DFT results

Task: estimate the r2SCAN+rVV10 result for Li$_{2}$NNi [P6/mmm] (remark: the magnetic order is undecided).
Answer: largest atomic moment 0.07 μB, magnetisation 0.02 T, size of the spin polarisation at Fermi level 4 % and lead of parallel spins over the best other order 0.0 meV per magnetic atom

Task: estimate the r2SCAN result for Rh3Sn [I4/mmm].
Answer: largest atomic moment 0.45 μB, magnetisation 0.17 T, size of the spin polarisation at Fermi level 52 % and lead of parallel spins over the best other order 7 meV per magnetic atom

Task: estimate the r2SCAN+U result for CoLi$_{2}$O$_{3}$ [Immm].
Answer: largest atomic moment 1.42 μB, magnetisation 0.00 T, size of the spin polarisation at Fermi level 0.0 % and lead of parallel spins over the best other order -16 meV per magnetic atom

Q: What does r2SCAN give for B$_{4}$Fe$_{3}$Ni$_{2}$ [Immm]?
A: The largest atomic moment is 2.47 μB, the magnetisation is 0.00 T, the size of the spin polarisation at Fermi level is 0.0 % and the lead of parallel spins over the best other order is -18 meV per magnetic atom.

Task: estimate the r2SCAN result for Ga$_{3}$N$_{3}$Na$_{2}$ [P3m1].
Answer: largest atomic moment 0.10 μB, magnetisation 0.03 T and size of the spin polarisation at Fermi level 11 %

Task: estimate the r2SCAN result for Ta$_{2}$Ti [P$\bar{3}$m1] (remark: the magnetic order is undecided).
Answer: largest atomic moment 0.41 μB, magnetisation 0.00 T, size of the spin polarisation at Fermi level 0.0 % and lead of parallel spins over the best other order -3.9 meV per magnetic atom

Q: What does r2SCAN give for B$_{6}$Fe$_{2}$Th [Immm]?
A: The largest atomic moment is 1.73 μB, the magnetisation is 0.47 T, the size of the spin polarisation at Fermi level is 7 % and the lead of parallel spins over the best other order is 17 meV per magnetic atom.

Q: What does BEEF-vdW give for H$_{3}$NaRb [Pm$\bar{3}$m]?
A: The largest atomic moment is 0.27 μB, the magnetisation is 0.12 T, the size of the spin polarisation at Fermi level is 100 % and the lead of parallel spins over the best other order is 18 meV per magnetic atom.

Task: estimate the r2SCAN result for manganese zinc hydride (Mn₂ZnH) [I-4m2].
Answer: largest atomic moment 3.01 μB, magnetisation 1.81 T, size of the spin polarisation at Fermi level 24 % and lead of parallel spins over the best other order 16 meV per magnetic atom

Q: What does r2SCAN give for GePaS [P4/nmm] (remark: the magnetic order is undecided)?
A: The largest atomic moment is 0.47 μB, the magnetisation is 0.00 T, the size of the spin polarisation at Fermi level is 0.0 % and the lead of parallel spins over the best other order is -3 meV per magnetic atom.

Task: estimate the r2SCAN result for H$_{2}$RhTi$_{2}$ [I4/mmm] (remark: the magnetic order is undecided).
Answer: largest atomic moment 0.16 μB, magnetisation 0.15 T, size of the spin polarisation at Fermi level 24 % and lead of parallel spins over the best other order 3.3 meV per magnetic atom

Task: estimate the r2SCAN+rVV10 result for NbO$_{4}$Sr$_{2}$ [I4/mmm].
Answer: largest atomic moment 0.30 μB and lead of parallel spins over the best other order -9 meV per magnetic atom